Simulation summary

Q: What does r2SCAN+U+rVV10 give for KMnO2 (P21/m)?
A: The cell volume per atom is 13.2 Å³/atom.